Formula  Space group  Method  Calculated band gap [eV]  measured
triclinic Bi₈ReAs₇S₂₄  No. 1  HSE06  1.02  -
cubic SrNiO₃  -  r²SCAN  0.00  -
zincblende InSb  No. 216  HSE06  0.35  band gap = 0.17 eV (298 K)
tetragonal CaMg₈Cu₄ intermetallic  No. 139  r²SCAN  0.00  -